First-principles data

DFT (r2SCAN) gives Si: the Si(001) surface with 1 As, 2 B and 1 H added, structure 3719d0 an energy from the start of -0.14 eV.